DFT results

GGA-PBEsol predicts that MgTiAuAg(110) (F-43m) (6.8 Å thick layer) has a surface energy of 1.4 J/m2.
HISS predicts that Zr3N2(010) (Immm) (9.0 Å thick layer) has a density of states within about 0.2 eV of the Fermi level of 0.270 states/eV per atom.